Computed values

We ran DFT (r2SCAN) on the 193Ir Mössbauer spectrum of Ca3Ir2Sn4 (space group C2/m) and found that its δ$_{IS}$ (Ir, rel. to Ir metal) is 0.02 mm/s. We ran DFT (r2SCAN) on the 193Ir Mössbauer parameters of Ni$_{2}$Ir (space group C2/m, #12) and found that its δ$_{IS}$ (Ir, rel. to Ir metal) is 0.73 mm/s. When the 193Ir Mössbauer parameters of V$_{2}$IrC (space group R$\bar{3}$m, #166) is calculated with DFT (r2SCAN), the δ$_{IS}$ (Ir, rel. to Ir metal) is 0.61 mm/s. When the 193Ir Mössbauer parameters of Ba$_{2}$Ir$_{2}$Ga (space group C2/c, #15) is calculated with DFT (r2SCAN), the δ$_{IS}$ (Ir, rel. to Ir metal) is 1.41 mm/s. When the 193Ir Mössbauer spectrum of La2IrSi2 (space group C2/m) is calculated with DFT (r2SCAN), the δ$_{IS}$ (Ir, rel. to Ir metal) is 1.07 mm/s. We ran DFT (r2SCAN) on the 193Ir Mössbauer parameters of Y$_{2}$Ru$_{3}$Ir (space group R$\bar{3}$m, #166) and found that its δ$_{IS}$ (Ir, rel. to Ir metal) is 1.53 mm/s. When the 193Ir Mössbauer parameters of SrTiIr$_{2}$Al (space group I$\bar{4}$m2, #119) is calculated with DFT (r2SCAN), the δ$_{IS}$ (Ir, rel. to Ir metal) is 2.22 mm/s. We ran DFT (r2SCAN) on the 193Ir Mössbauer parameters of RuIr$_{2}$ (space group Immm, #71) and found that its δ$_{IS}$ (Ir, rel. to Ir metal) is 0.49 mm/s. When the 193Ir Mössbauer parameters of La$_{4}$Ir$_{2}$Br (space group R$\bar{3}$m, #166) is calculated with r2SCAN+rVV10, the δ$_{IS}$ (Ir, rel. to Ir metal) is 3.80 mm/s. We ran DFT (r2SCAN) on the 193Ir Mössbauer parameters of ThCr2Si2-type Ir$_2$Si$_2$Tb and found that its δ$_{IS}$ (Ir, rel. to Ir metal) is -0.08 mm/s. When the 193Ir Mössbauer parameters of Zr$_{3}$IrPd$_{2}$ (space group Cmmm, #65) is calculated with DFT (r2SCAN), the δ$_{IS}$ (Ir, rel. to Ir metal) is 2.16 mm/s. When the 193Ir Mössbauer spectrum of Sr5Ir2Zn5 (space group C2/m) is calculated with DFT (r2SCAN), the δ$_{IS}$ (Ir, rel. to Ir metal) is 1.54 mm/s. We ran DFT (r2SCAN) on the 193Ir Mössbauer spectrum of BaIr4In2Sn4 (space group I-42m) and found that its δ$_{IS}$ (Ir, rel. to Ir metal) is -0.72 mm/s. When the 193Ir Mössbauer spectrum of MoIrP (space group Pnma) is calculated with DFT (r2SCAN), the δ$_{IS}$ (Ir, rel. to Ir metal) is -0.30 mm/s. When the 193Ir Mössbauer parameters of RhSnIrO$_{6}$ (space group P4$_{2}$nm, #102) is calculated with DFT (r2SCAN), the δ$_{IS}$ (Ir, rel. to Ir metal) is -0.51 mm/s. We ran DFT (r2SCAN) on the 193Ir Mössbauer parameters of YIrSi$_{2}$ (space group Immm, #71) and found that its δ$_{IS}$ (Ir, rel. to Ir metal) is 0.73 mm/s. When the 193Ir Mössbauer spectrum of NaIr2Ga2 (space group P4/mbm) is calculated with DFT (r2SCAN), the δ$_{IS}$ (Ir, rel. to Ir metal) is -0.31 mm/s. When the 193Ir Mössbauer parameters of La$_{4}$Ir$_{2}$Pd (space group C2/m, #12) is calculated with DFT (r2SCAN), the δ$_{IS}$ (Ir, rel. to Ir metal) is 3.33 mm/s. We ran DFT (r2SCAN) on the 193Ir Mössbauer parameters of NbFeIrAl (space group F$\bar{4}$3m, #216) and found that its δ$_{IS}$ (Ir, rel. to Ir metal) is 1.18 mm/s. We ran DFT (r2SCAN) on the 193Ir Mössbauer spectrum of La8IrSn2 (space group C2/m) and found that its δ$_{IS}$ (Ir, rel. to Ir metal) is 2.66 mm/s. When Ir-193 Moessbauer spectrometry of La2IrCl (space group R-3m) is calculated with r2SCAN+rVV10, the δ$_{IS}$ (Ir, rel. to Ir metal) is 3.79 mm/s. We ran DFT (r2SCAN) on the 193Ir Mössbauer spectrum of TaIr3 (space group P63/mmc) and found that its δ$_{IS}$ (Ir, rel. to Ir metal) is 0.52 mm/s. We ran DFT (r2SCAN) on the 193Ir Mössbauer parameters of Zr$_{2}$IrAu (space group P4/mmm, #123) and found that its δ$_{IS}$ (Ir, rel. to Ir metal) is 1.30 mm/s. We ran DFT (r2SCAN) on the 193Ir Mössbauer parameters of NiIrGe$_{2}$ (space group P2$_{1}$/m, #11) and found that its δ$_{IS}$ (Ir, rel. to Ir metal) is -0.33 mm/s. When the 193Ir Mössbauer parameters of Zr$_{2}$Ni$_{2}$IrPtAl$_{2}$ (space group P$\bar{4}$m2, #115) is calculated with DFT (r2SCAN), the δ$_{IS}$ (Ir, rel. to Ir metal) is 1.25 mm/s. We ran DFT (r2SCAN) on the 193Ir Mössbauer parameters of La$_{4}$RhIrAu$_{2}$ (space group P2/m, #10) and found that its δ$_{IS}$ (Ir, rel. to Ir metal) is 3.67 mm/s. When the 193Ir Mössbauer parameters of IrBiAs (space group P2$_{1}$/c, #14) is calculated with DFT (r2SCAN), the δ$_{IS}$ (Ir, rel. to Ir metal) is -0.49 mm/s. We ran DFT (r2SCAN) on the 193Ir Mössbauer parameters of Ta$_{6}$Mo$_{5}$Ir (space group Immm, #71) and found that its δ$_{IS}$ (Ir, rel. to Ir metal) is 1.19 mm/s. We ran DFT (r2SCAN) on the 193Ir Mössbauer spectrum of Cr5Rh6Ir (space group Immm) and found that its δ$_{IS}$ (Ir, rel. to Ir metal) is 1.14 mm/s. When the 193Ir Mössbauer parameters of Sc$_{3}$Ir$_{2}$Ga (space group P4/mmm, #123) is calculated with DFT (r2SCAN), the δ$_{IS}$ (Ir, rel. to Ir metal) is 1.17 mm/s. When the 193Ir Mössbauer parameters of HfNiRhIr (space group Pmmm, #47) is calculated with DFT (r2SCAN), the δ$_{IS}$ (Ir, rel. to Ir metal) is 0.96 mm/s. We ran DFT (r2SCAN) on the 193Ir Mössbauer parameters of BaSr$_{4}$Ir (space group C2/c, #15) and found that its δ$_{IS}$ (Ir, rel. to Ir metal) is 2.98 mm/s.